Calculated properties

When monoclinic Hf2NbO8Ti [P2, no. 3] (+1.5% uniaxial deformation along [010], cell otherwise fixed) is calculated with PBEsol, the largest on-site spin moment is 0.439 μB, the strain energy E_s is 2.121 meV/atom and the uniaxial stress (tension positive) is 3.995 GPa.